* MoZn3Ga3 (R-3m): r²SCAN (remark: doubtful: the k-mesh, or the interpolation on it, may be too coarse) resistivity from phonons at 300 K (in the basal plane) 41.86 μΩ cm, resistivity from phonons at 300 K (along c) 74.91 μΩ cm, electron-phonon coupling constant λ 1.025, electrons' mean free path at 300 K 2.616 nm
* Ba₂SrAg (P4/mmm): r²SCAN resistivity from phonons at 300 K (in the basal plane) 38.19 μΩ cm, resistivity from phonons at 300 K (along c) 46.57 μΩ cm, electron-phonon coupling constant λ 0.276, electrons' mean free path at 300 K 7.383 nm